compound, case, theory, remark, result
Ga vacancy near the pseudomorphic Al0.5Ga0.5N/GaN(0001) interface, "1.0 Å into the Al0.5Ga0.5N from interface 2, the N-face (000-1) of GaN against Al0.5Ga0.5N, site bonded to 4 N", HISS, one site in one model; a metastable level in HSE06; a broken-symmetry spin state; the same calculation in HSE06 missed its lab check, energy of the +1/0 transition level relative to the valence-band edge of GaN 1.32 eV
O_i in a-In-Ga-Zn-O (In:Ga:Zn = 3:2:1), "at a site where it rests at charge 0 as a peroxide ion, with O bonded to Ga at 1.89 Å, Ga at 2.06 Å, and O bonded to Ga at 2.08 Å, In at 2.15 Å, In at 2.34 Å", HSE06, "a learned potential made the glass; not checked against measurements, and a related check on crystals missed; a single hole may be bound too weakly; one site in one model", effective electron–electron correlation energy U -0.82 eV